Simulation summary

LiInTe2 [P-4m2]
functional: PBE
lowest q = 0 optical phonon frequency ν_opt (minus sign if imaginary): 44.47 cm^-1

Ag3AsCa3P2 [P-6, No. 174]
functional: PET-OMat-S (machine-learned potential)
lowest q = 0 optical phonon frequency ν_opt (minus sign if imaginary): 67.26 cm^-1

MgLi2 [Fd-3m], +2% biaxial strain in the (001) plane, other dimensions held
functional: LDA
lowest q = 0 optical phonon frequency ν_opt (minus sign if imaginary): 70.56 cm^-1

CaO3Sr2 [P-3m1, No. 164], +2.4% biaxial strain in the (0001) plane, other dimensions held
functional: SevenNet-0 (machine-learned potential)
lowest q = 0 optical phonon frequency ν_opt (minus sign if imaginary): 84.28 cm^-1

boron nitride [P-6m2, No. 187]
functional: LDA
lowest q = 0 optical phonon frequency ν_opt (minus sign if imaginary): 54.99 cm^-1

GeSc4Te7 [P-3m1, No. 164]
functional: rev-vdW-DF2
lowest q = 0 optical phonon frequency ν_opt (minus sign if imaginary): 17.76 cm^-1

As3Ga3InSb [Amm2, No. 38]
functional: SevenNet-0 (machine-learned potential)
lowest q = 0 optical phonon frequency ν_opt (minus sign if imaginary): 49.00 cm^-1

MgS2SeZn2 [P3m1, No. 156]
functional: PBEsol
lowest q = 0 optical phonon frequency ν_opt (minus sign if imaginary): 49.86 cm^-1
direction-averaged optical dielectric constant: 5.734
isotropically averaged refractive index n(λ → ∞): 2.395

Nb2Ru3Si3V [Amm2, No. 38]
functional: SevenNet-0 (machine-learned potential)
lowest q = 0 optical phonon frequency ν_opt (minus sign if imaginary): 83.32 cm^-1

WMo [Cmmm], +1% biaxial strain in the (010) plane
functional: PET-OMat-S (machine-learned potential)
lowest q = 0 optical phonon frequency ν_opt (minus sign if imaginary): 127.7 cm^-1

magnesium germanium nitride [R-3m, No. 166], +2% biaxial strain in the (0001) plane, other dimensions held
functional: vdW-DF-C09
lowest q = 0 optical phonon frequency ν_opt (minus sign if imaginary): 211.5 cm^-1

rutile germanium dioxide, at 9 GPa
functional: PBEsol+D3(BJ)
lowest q = 0 optical phonon frequency ν_opt (minus sign if imaginary): 112.2 cm^-1

K2Se4ZnZr [F-43m, No. 216]
functional: SevenNet-0 (machine-learned potential)
lowest q = 0 optical phonon frequency ν_opt (minus sign if imaginary): -65.83 cm^-1

GaLi2Pt [F-43m, No. 216]
functional: PBEsol
lowest q = 0 optical phonon frequency ν_opt (minus sign if imaginary): 153.2 cm^-1

trigonal Cs3Sb2Br9 [P-3m1]
functional: WC
lowest q = 0 optical phonon frequency ν_opt (minus sign if imaginary): 18.27 cm^-1

CsI [Fm-3m], -3% biaxial strain in the (001) plane
functional: LAK
lowest q = 0 optical phonon frequency ν_opt (minus sign if imaginary): 62.89 cm^-1